Computed values

[scalar-relativistic r²SCAN] neutral Al atom interacting with a neutral Si atom in vacuum, lowest-energy electronic solution found, vs. two non-interacting atoms (remark: not checked against measurements): two-body interaction energy at 1.5 Å separation = 7.193 eV, two-body interaction energy at 1.6 Å separation = 4.082 eV, two-body interaction energy at 1.8 Å separation = 0.336 eV, two-body interaction energy at 2 Å separation = -1.619 eV, two-body interaction energy at 2.2 Å separation = -2.518 eV
[optB88-vdW//r²SCAN+rVV10] hydroxylated m-ZrO2(-111) with 4.5 bridging OH/nm², HfCl4 adsorbed on a full inhibitor layer of (dimethylamino)trimethylsilane (bound by SiMe3(NMe2) + H* → SiC3H9* + C2H7N; 3.0 per nm²), in-plane cell area 1.33 nm² (remark: not checked against measurements): E_ads of the molecule (negative = bound) = -0.46 eV
[ωB97M-V//ωB97X-D3(BJ)] product complex in the MoF5 + SiH3F abstraction channel of the gas-phase MoF6 + SiH3 reaction, spin doublet (remark: not checked against measurements): H(298 K) − ΣH(free reactants, 298 K) = -329.2 kJ mol⁻¹
[ωB97M-V//ωB97X-D3(BJ)] gas-phase fragmentation of WHF⁺ to F⁺ and neutral WH (remark: not checked against measurements): ΔE_diss(0 K) = 14.88 eV
[ωB97M-V//ωB97X-D3(BJ)] gas-phase dissociative ionization e⁻ + AlMe2(hfac) → AlMe2 + hfac⁺ (rearranged) + 2 e⁻, hfac: hexafluoroacetylacetonato (remark: not checked against measurements): 0 K thermochemical threshold energy = 16.05 eV
[r²SCAN+rVV10] Ta on Hf's site in free-standing monolayer 1T-HfS2 (remark: a lower bound, as the guest's own compounds aren't counted; not checked against measurements): E_f (q = 0, Hf-rich, μ_Ta = μ(bcc Ta)) = 2.43 eV, E_f (q = 0, S-rich, μ_Ta = μ(bcc Ta)) = -2.78 eV
[optB88-vdW//rev-vdW-DF2] Ni/Si-terminated NiSi(111) with adsorbed cyclo-C(CCH2)CCHCHCH (remark: the same calculation in rev-vdW-DF2 missed its lab check): E_f (vs. CH4(g), H2(g)) = 7.49 eV
[transition-state theory on CCSD(T)//PBE0-D3(BJ)] gas-phase reaction SnMe3(O2CH) → SnHMe3 + CO2 (remark: not checked against measurements): base-10 logarithm of the high-pressure limiting rate constant (in s⁻¹) at 200 °C = -6.1, base-10 logarithm of the high-pressure limiting rate constant (in s⁻¹) at 300 °C = -2.7, base-10 logarithm of the high-pressure limiting rate constant (in s⁻¹) at 400 °C = -0.3
[ωB97M-V//ωB97X-D3(BJ)] the gas-phase dissociative ionization e⁻ + NsBu2 → CH3CH2CH(CH3)N + CH3CHCH2CH3⁺ + 2 e⁻, parent molecule: di-sec-butylaminyl radical (remark: not checked against measurements): 0 K thermochemical threshold energy = 10.26 eV
[transition-state theory on r²SCAN+rVV10] amorphous SiO2 surface bearing 4.1 OH groups per nm², MoCl5 adsorbed on a full inhibitor layer of (3-aminopropyl)triethoxysilane (bound by APTES + H* → SiC7H18NO2* + C2H6O; 1.4 per nm²), surface cell area 1.45 nm², p = 10 Pa (remark: not checked against measurements; one patch of a glass that a learned potential made; the slab has a lower form; with estimated vibrations): log10(θ) at adsorption-desorption equilibrium for the intact molecule, 400 °C, reactions ignored = -8.6
[r²SCAN-D4//ωB97X-D3(BJ)] gas-phase dissociative electron attachment e⁻ + NiH(dmap) → NiH⁻ + dmap, dmap: 1-dimethylamino-2-propoxo (remark: not checked against measurements; a ground state's spin is unsure): 0 K thermochemical threshold energy = 3.14 eV
[ωB97M-V/SMD//B3LYP-D4] third transition state in the aqueous cleavage of the Ge-O bond of Ge(OH)3-OH by H2O2 (keeping its O-O bond), 3 further explicit waters, etchant at 1 mol/L, associative path; at this point: Ge-O breaks: bond order (Wiberg) of the Ge–O linkage to the departing fragment = 0.09, q_IAO(central Ge) = 1.76 e, IAO-derived partial atomic charge on the O being displaced = -0.78 e
[ωB97X-D3(BJ)] gaseous TiCp(NH2)2⁻, triplet, anion of: diamido(cyclopentadienyl)titanium: vibrational zero-point energy = 3.554 eV
[DFT (PBEsol)] (0001) surface of β-Si3N4 bearing 6.0 NH2 and 6.0 NH per square nanometer, band of the bend of NH bonded to two Si (the lower in wavenumber of 2 such; 2 modes per cell) at the reacting site before the step N-H* + MoCl5 → N-MoCl4* + HCl, 1.5 nm² per periodic cell (remark: such values missed their lab check in r2SCAN+rVV10): intensity-weighted mean harmonic frequency = 830 cm^-1
[LAK] interstitial N in a stack of orthorhombic Hf0.5Zr0.5O2 between TiN(111) electrodes with 5.6 more O per nm², distance to the outermost electrode plane 1.4 Å, interface 2, sheet density 6.3×10¹³ cm⁻² (remark: one site in one model; the defect moves or rebonds away from this site): change in the electrode's Bader electron count caused by the defect = -1.03, Q_Bader(N) = -1.79 e
[r2SCAN meta-GGA] gallium nitride [#186], periodically ordered alloy containing 1 Sc_Ga per 2 Ga lattice sites, wurtzite-type, uncharged GaScN2 cell in space group P3m1 with full (0001) monolayers of Sc, [0001] tensile loading with all other stresses relaxed to zero: dilatation at 15% applied strain in tension = 8.0 %, dilatation at 17.5% applied strain in tension = 10.1 %, dilatation at 18.9% applied strain in tension = 11.3 %, dilatation at 20% applied strain in tension = 12.3 %, dilatation at 21.2% applied strain in tension = 13.6 %, dilatation at 22.5% applied strain in tension = 14.9 %
[HSE06 on r²SCAN geometries] ZnO (P63mc) with B on 6.25% of the Zn sites (2.6×10²¹ cm⁻³), periodic array of neutral dopants, at the undoped r2SCAN lattice, no spin-orbit coupling (remark: this method missed its lab check): computed shift in bandgap energy from the undoped to the doped crystal (host-like band edges) = -0.424 eV
[r2SCAN meta-GGA] Zn at the (10-11)[1-210] symmetric tilt grain boundary in hcp Ru, substituting for Ru, 1.52 solute atoms per nm²: minimum Zn–Ru separation = 2.56 Å, zinc solute charge by Bader partitioning = 0.27 e, expansion normal to the boundary relative to the clean boundary = -0.01 Å
[transition-state theory on r²SCAN-D4//PBE0-D3(BJ)] gas-phase reaction Zr(vinyl)(NMe2)3 → ZrH(NMe2)3 + C2H2 (remark: not checked against measurements; the saddle lies below the separated products): base-10 logarithm of the high-pressure limiting rate constant (in s⁻¹) at 200 °C = -7.7, base-10 logarithm of the high-pressure limiting rate constant (in s⁻¹) at 300 °C = -4.0, base-10 logarithm of the high-pressure limiting rate constant (in s⁻¹) at 400 °C = -1.4
[r2SCAN meta-GGA] Al-rich antiphase domain boundary on (1 0 0), displacement 1/2[1 -1 1], in CsCl-type IrAl (remark: not checked against measurements): APBE at the chemical potential of elemental Al = 0.675 J m⁻²
[rev-vdW-DF2 on r²SCAN+rVV10 geometries] one Ru adatom on free-standing graphene with an isolated C vacancy at a biaxial tensile strain of 2% (remark: not checked against measurements; leaving the opening costs more): trans-sheet penetration energy barrier measured from the as-landed position = 3.33 eV
[ωB97M-V/SMD//B3LYP-D4 with 12 explicit outer waters] aqueous half-reaction [FeF4(H2O)2]⁻ + e⁻ ⇌ [FeF4(H2O)2]²⁻ (remark: the method's mean absolute error on like measurements is 0.19 V; a structure keeps a stray imaginary mode): standard half-cell reduction potential versus SHE = 0.16 V
[PBE0-D3(BJ)] gas-phase reaction Sn(iPr)(NMe2)3 → SnH(NMe2)3 + propene (remark: not checked against measurements): one-step enthalpic barrier at 298 K = 291.1 kJ mol⁻¹, single-step entropy of activation, ΔS‡, at 298 K and 1 bar = -7 J/(mol K)
[PBEsol on rescaled r²SCAN geometries] rhodium [#225], freestanding (111) thin film (t = 0.88 nm), 4 monolayers (remark: this method missed its lab check on elements' work functions): workfunction ϕ = 5.27 eV